DFT results

SiH3Cl adsorbed on Si0.5Ge0.5(100)-(2×1), with one H on each dimer atom, coverage 0.82 per nm², intact by rev-vdW-DF2//r²SCAN+rVV10 (remark: not checked against measurements; one random arrangement of the alloy) → adsorption energy (negative if bound) -0.27 eV
P21/c monoclinic phase of Hf₀.₅Zr₀.₅O₂ with La dopants at 12.5% of cation sites and charge-neutralizing O vacancies at 3.12% of sites, fully relaxed, single Hf₁₄Zr₁₄La₄O₆₂ SQS by r²SCAN+rVV10 → effective CN of O 3.3, mean interatomic distance from O to its bonded neighbors 2.145 Å
a-SiO₂ (4.1 OH/nm²), bis(ethylcyclopentadienyl)ruthenium adsorbed on a full inhibitor layer of 1,3-dimethylimidazol-2-ylidene (bound by IMe + H* → C5H9N2*; 0.7 per nm²), 1.45 nm² supercell, gas pressure 10 Pa by transition-state theory on r²SCAN+rVV10 (remark: not checked against measurements; one patch of a glass that a learned potential made; the slab has a lower form; with estimated vibrations) → base-10 logarithm of the equilibrium fractional coverage of the intact adsorbate at 250 °C, without reactions -4.4
gas-phase oxidative addition Ru(C2H5)Cp(CO) + CH4 → RuH(C2H5)(CH3)Cp(CO) by ωB97X-D3(BJ) → singlet TS entropy with respect to the isolated reactants (step 1 of 2, 298 K, 1 bar) -87.0 J/(mol K), change in zero-point energy from the free reactants to the transition state of step 1 of 2 on the singlet surface 2.3 kJ/mol
clean Ru(0001), reaction [C7H5O]* + HfCl4 → Cl* + [C7H5O]HfCl3* at a full inhibitor layer of benzaldehyde (bound by benzaldehyde → C7H5O* + ½ H2; 2.5 per nm²), 1.57 nm² supercell, gas pressure 10 Pa by transition-state theory on r²SCAN+rVV10 (remark: not checked against measurements; an unconfirmed saddle; with estimated vibrations) → E_a(from adsorbed state, 250 °C) in the Arrhenius rate law 1.11 eV, log10 A (s⁻¹), reaction from the adsorbed state, 250 °C 13.1, log k (base 10, k in s⁻¹) for the surface reaction from the adsorbed state at 250 °C 2.5, log10(k_rev/s⁻¹) at 250 °C 1.6, log10 of the site-normalized forward reaction rate in s⁻¹ at 250 °C, treating the reaction as irreversible 1.0
gas-phase dissociative ionization e⁻ + WF5(NEt2) → WF4(NEt2) + F⁺ + 2 e⁻ by r²SCAN-D4//ωB97X-D3(BJ) (remark: not checked against measurements) → minimum energy thermochemically required for the reaction at 0 K 22.36 eV
NH₃* + O* → NH₂* + OH* on Rh(111) (9.9 O/nm² precoverage), surface cell area 1.01 nm² by harmonic transition-state theory on RPBE//rev-vdW-DF2 (remark: the layer rearranges into a higher form than its reference, and a lower one may exist; the search may have missed a lower arrangement of the layer) → log10 of the forward rate constant in site⁻¹ s⁻¹ at 200 °C and unit coverages -0.5, log10 of the forward rate constant in site⁻¹ s⁻¹ at 300 °C and unit coverages 1.9, log10 of the forward rate constant in site⁻¹ s⁻¹ at 400 °C and unit coverages 3.6, log₁₀(k_−1/s⁻¹), reverse step, per site with θ = 1 for each reacting adsorbate, T = 300 °C 8.5
GaInZnO₄ (R3m, #160), N substitutional on O (N_O), ordered arrangement assumed, charge q = -1, O-site local environment: 3 × Ga, 1 × Zn by HSE06 (partly with r²SCAN force constants) + T-matrix (remark: not checked against measurements; the defect's scattering is probably a little low; a weak resonance can come from the cell's size; the real, disordered material conducts heat much less well) → resonant frequency of phonon–defect scattering 2.5 THz
diffusion of the Ru self-interstitial along the coincidence interface of RuAl(110) with Ti(0001), surface cell ratio 10:18, misorientation 5.3°, Ti strain ε1 = -2.2%, ε2 = -4.2% by RPBE (remark: the same calculation in r2SCAN missed its lab check; an idealized interface) → energy of the defect at the boundary minus that of the same defect in bulk RuAl -4.05 eV
Al₃Ta (I4/mmm, #139), D022 structure, in tension along [001], other stresses relaxed by r2SCAN → energy relative to the unstrained structure at 15% tensile strain 242.4 meV/atom
Te segregated at the Σ5 (210)[001] symmetric tilt grain boundary in fcc Ag, most favorable segregation site, 1 solute per 0.75 nm² by r2SCAN → nearest Ag neighbour distance from the Te solute 2.90 Å, Bader charge of the tellurium solute -0.23 e, volume of the Voronoi polyhedron around the Te solute 21.7 Å3
a-InGaZnO (In:Ga:Zn = 1:1:4), Ga atom (bonded to 4 O at 1.82 to 1.86 Å), non-defective cell, melt-quench realization 1 by LAK on r²SCAN geometries (remark: such values missed their lab check; a learned potential made the glass) → nuclear quadrupole coupling constant C_Q of ⁷¹Ga -12.0 MHz
AlAu (P2₁/m, #11), monocrystalline with (111) top facet, current flow in the plane of that facet and normal to [11̄0], zero surface specularity by r²SCAN + a Boltzmann size-effect model (remark: not checked against measurements; its bulk resistivity comes from a calculation that missed its lab check) → 295 K resistivity of a 5 nm-thick film 19.8 μΩ·cm, 295 K resistivity of a 10 nm-thick film 14.7 μΩ·cm, 295 K resistivity of a 20 nm-thick film 12.0 μΩ·cm
Ti-site co-substituted α-PbO₂-type TiO₂ (3 Ga + 3 Ta, 8-f.u. cell), one SQS supercell relaxed to zero stress, P1 symmetry by r²SCAN+rVV10 (remark: not checked against measurements; the α-PbO2-type cell's phonons weren't tested) → min(a, b, c) 4.616 Å, second-largest lattice parameter 4.937 Å, max(a, b, c) 5.550 Å, cell volume divided by the number of formula units 31.62 Å3, maximum atomic displacement from ideal positions 0.23 Å
free pair of neutral selenium atoms, lowest potential curve found, separated-atom asymptote set to zero by scalar-relativistic PBE0 (remark: not checked against measurements) → two-body interaction energy at 2 Å separation -3.305 eV
adsorbed Ru monomer on ML 1T-SnS₂ by transition-state theory on HSE06//r²SCAN+rVV10 with r²SCAN+rVV10's prefactor (remark: the same calculation in r2SCAN+rVV10 missed its lab check on barriers; functionals disagree on its spin) → single-path hopping rate in the most favorable direction at 25 °C 1.1e-25 s⁻¹, single-path hopping rate in the most favorable direction at 100 °C 4.4e-18 s⁻¹, single-path hopping rate in the most favorable direction at 250 °C 2.1e-09 s⁻¹, single-path hopping rate in the most favorable direction at 400 °C 0.00014 s⁻¹